1. amorphous 4:2:3 indium-gallium-zinc oxide, In atom (neighbours O at 2.05, 2.12, 2.15, 2.17 and 2.25 Å; nearest metal Zn at 3.12 Å), no defects, quench #6: r2SCAN (remark: not checked against measurements; a learned potential made the glass) initial-state ΔBE(In 1s) vs. the In mean in the defect-free film 0.18 eV